{"formula": "Pbcn HfO₂ (111) slab in vacuum (5 cation layers)", "case": "indices based on a 4.9 × 5.7 × 5.2 Å unit cell, +1.5% in-plane biaxial strain, no adsorbates", "xc": "r2SCAN+rVV10", "remark": "not checked against measurements", "mean interplanar spacing of cation planes 1 and 2 over both film surfaces, indexed from each surface inwards [Å]": 2.985, "mean interplanar spacing of cation planes 2 and 3 over both film surfaces, indexed from each surface inwards [Å]": 2.993}
{"formula": "SiO2 on the polar faces of 4H-SiC (model 4)", "case": "Si atom (bonded to 4 C at 1.83 to 1.90 Å; 1.8 Å from the defect's centre; 1.4 Å into the 4H-SiC from the interface at the C face (000-1) of 4H-SiC) at a C dangling bond (backed by three Si) (charge 0; spin moment 1 μB; 1.0 Å into the 4H-SiC from the interface at the C face (000-1) of 4H-SiC) in a stack", "xc": "HSE06 ΔSCF", "remark": "atoms' shifts narrowly missed their lab check; one small model of the interface; the mean of any spin-split line; the frozen core made Si's shifts 12% too large in test molecules", "Si 2p BE shift vs. the same atom without the defect [eV]": -0.02}
{"formula": "oxygen interstitial (O_i) in amorphous In-Zn oxide with In:Zn = 1:5", "case": "at a site where it rests at charge 0 as a peroxide ion, with O bonded to Zn at 1.99 Å, In at 2.21 Å, and O bonded to Zn at 2.03 Å, In at 2.20 Å, In at 2.47 Å", "xc": "HISS", "remark": "a learned potential made the glass; not checked against measurements, and a related check on crystals missed; a single hole may be bound too weakly; one site in one model; includes a lasting rearrangement of the glass", "transition level ε(0/−1) measured down from the CBM [eV]": 0.43, "transition level ε(−1/−2) measured down from the CBM [eV]": 1.82, "acceptor ionization energy (0/−1) [eV]": 2.60, "transition level ε(−1/−2) measured from the VBM [eV]": 1.21}
{"formula": "TeI⁻ + H dissociation channel of electron attachment to an isolated TeHI molecule", "xc": "ωB97M-V//ωB97X-D3(BJ)", "remark": "not checked against measurements", "thermochemical reaction threshold ΔE(0 K) [eV]": 0.14}
{"formula": "the gas-phase dissociative ionization e⁻ + Ca(allyl) → Ca⁺ + allyl + 2 e⁻", "xc": "ωB97M-V//ωB97X-D3(BJ)", "remark": "not checked against measurements", "thermochemical reaction threshold ΔE(0 K) [eV]": 7.56}
{"formula": "Ag", "sg": "Fm3̄m", "case": "Fe_Ag", "xc": "RPBE", "m_loc(Fe defect), sign relative to the total moment of the cell [μB]": 3.13}
{"formula": "Rh(EtCp)(chd) adsorbed on Rh(111) precovered with 10.2 H per nm²", "case": "1.57 nm² cell, chd: 1,3-cyclohexadiene", "xc": "rev-vdW-DF2", "closest C(ads)–Rh(surf) contact [Å]": 2.31, "max. C-C bond length (adsorbate) [Å]": 1.54, "max. Rh-C bond length (adsorbate) [Å]": 2.38}
{"formula": "diamond (C)", "case": "Sc_C, q = +1, without phonon-carrier scattering", "xc": "r2SCAN + T-matrix and Boltzmann transport", "remark": "this method missed its lab check on dopants that give free carriers; rough, as its electronic state depends on the k-points", "lattice thermal conductivity (LTC) with 1 × 10^17 defects/cm^3 at T = 300 K [W m-1 K-1]": 2320, "lattice thermal conductivity at 300 K for a defect concentration of 1 × 10¹⁸ cm⁻³ [W m-1 K-1]": 2140, "k_L (300 K, defect conc. 1e19 cm⁻³) [W m-1 K-1]": 1390, "lattice thermal conductivity at 300 K for a defect concentration of 1 × 10²⁰ cm⁻³ [W m-1 K-1]": 465}
{"formula": "non-crystalline Hf₂Si₂O₅N₂", "case": "reaction Si-O + H2O → Si-OH + H-O of one molecule with one Si-O bond, lowest among the bonds of this kind examined", "xc": "rev-vdW-DF2 on r2SCAN+rVV10 geometries", "remark": "barely checked against measurements; a learned potential made the glass; probably about 0.2 eV too low, to judge by coupled cluster on molecules; the search is unsure in glasses with a metal; the attacked bond doesn't fully break", "ΔE‡ (relative to the separated gas molecule and glass) [eV]": -0.08}
{"formula": "SiOCH, modeled as methylated amorphous SiO₂ with 2.8 Si-CH₃ and 1.4 OH per nm²", "case": "reaction OH* + OctPO3H2 → C8H18O3P* + H2O (OctPO3H2 = octylphosphonic acid), lateral cell area: 2.90 nm²", "xc": "HSE06-D3(BJ)//r2SCAN+rVV10", "remark": "not checked against measurements; one patch of a glass that a learned potential made; the slab may have a lower form", "ΔE, separated reactants → adsorbed products [eV]": -1.08, "reaction energy between isolated reactants and isolated products [eV]": -0.61, "energy required to desorb the gaseous product [eV]": 0.47}
{"formula": "Cu", "sg": "Fm-3m", "case": "under a constant hydrostatic pressure of 4 GPa, in tension along [100], other stresses relaxed, stress and strain counted from the hydrostatic state", "xc": "DFT (r2SCAN)", "remark": "past the first instability in r2SCAN", "frequency of the softest non-translational phonon mode in a small supercell under 10% tensile strain (negative values denote imaginary modes) [THz]": 2.24, "frequency of the softest non-translational phonon mode in a small supercell under 12.5% tensile strain (negative values denote imaginary modes) [THz]": 1.78, "frequency of the softest non-translational phonon mode in a small supercell under 20% tensile strain (negative values denote imaginary modes) [THz]": -1.12, "frequency of the softest non-translational phonon mode in a small supercell under 32.5% tensile strain (negative values denote imaginary modes) [THz]": -2.69}
{"formula": "single Al atom on free-standing graphene with a three-atom vacancy", "xc": "rev-vdW-DF2 on r2SCAN+rVV10 geometries", "remark": "the same calculation in r2SCAN+rVV10 missed its lab check", "E_sheet + E_free atom − E_sheet+atom at the most stable site [eV]": 5.81, "penetration transition-state energy vs. free atom [eV]": -5.64, "energy at the most stable site relative to an adatom on the pristine sheet [eV]": -4.67, "ΔE_TS for passing through the sheet (ref. adatom on pristine sheet) [eV]": -4.49}